one Re atom on a free-standing trigonal-prismatic (1H) WSe2 monolayer missing two adjacent Se atoms from its upper face (relaxed adsorption geometry, approach from above) was studied in r2SCAN+rVV10 (remark: this method missed its lab check), where its z (mid-plane of the sheet = 0) equals 1.75 angstrom.